First-principles data

[r2SCAN] Sc-Zr-Co compound Sc2ZrCo [Pnma, No. 62]: interband ε_2 at 3 eV = 17, interband ε_2 at 5 eV = 6.3
[r2SCAN] La-Ir-Al compound La2Ir2Al3 [C2/m, No. 12]: interband ε_2 at 3 eV = 14, interband ε_2 at 5 eV = 7.6
[r2SCAN] Mn2CoB2 (manganese cobalt boride) [P4/mbm, No. 127]: interband ε_2 at 0.5 eV = 93, interband ε_2 at 0.75 eV = 50, interband ε_2 at 1 eV = 33, interband ε_2 at 1.25 eV = 29, interband ε_2 at 1.5 eV = 25, interband ε_2 at 2 eV = 20
[r2SCAN] Ag-Au-Ga compound Ag2Au5Ga [Pbam, No. 55]: interband ε_2 at 3 eV = 6.5, interband ε_2 at 5 eV = 4.7
[r2SCAN] Sc8AsP3Te3 [R-3m]: interband ε_2 at 0.5 eV = 29, interband ε_2 at 0.75 eV = 12, interband ε_2 at 1 eV = 8.4, interband ε_2 at 1.25 eV = 7.7, interband ε_2 at 1.5 eV = 6.8, interband ε_2 at 2 eV = 7.3
[r2SCAN] YSc2Se3 (yttrium scandium selenide) [Immm, No. 71]: interband ε_2 at 3 eV = 1.2, interband ε_2 at 5 eV = 7.2
[r2SCAN] HfNiCu [Cmcm]: interband ε_2 at 0.5 eV = 51, interband ε_2 at 0.75 eV = 43, interband ε_2 at 1 eV = 34, interband ε_2 at 1.25 eV = 34, interband ε_2 at 1.5 eV = 26, interband ε_2 at 2 eV = 16
[r2SCAN] Ca-In-Al compound Ca2InAl [Fm-3m, No. 225]: interband ε_2 at 3 eV = 8.3, interband ε_2 at 5 eV = 4.9